Crystal & Symmetry & Case & Functional & Lowest two-atom swap energy from a machine-learned potential (MLIP-relaxed cells, no DFT relaxation) [eV] & MLIP energy of the most stable alternative ordering relative to the crystal (smallest cells, or any cell if clearly below the crystal, relaxed with the MLIP but not DFT) [meV atom⁻¹] \\
\hline
YZrPd6 & Fm-3m & pair: Y Zr & a learned potential & -0.16 & -8 \\
tetragonal ReTa$_4$C$_4$ & I4/m & pair: Re Ta & a learned potential & 1.18 & 129 \\
orthorhombic Ti$_4$CsGe$_2$Si$_2$Te$_4$ & Cmm2 & pair: Ge Si & a learned potential & -0.04 & 0.0 \\
Sc2SiS & I41/amd & pair: S Si & a learned potential & 0.31 & 8 \\
tetragonal CuAg$_2$AsS$_4$ & I$\bar{4}$2m & pair: Ag Cu & a learned potential & -0.04 & -34 \\